Compound & Symmetry & Theory & Remark & Energy of mixing from AgSn2Bi3 and AuSn2Bi3 in the Cc structure [meV/atom] \\
\hline
AgAuSn₄Bi₆ & P1 & N12 & doubtful: it includes the strain energy of another functional's geometry & 0.212 \\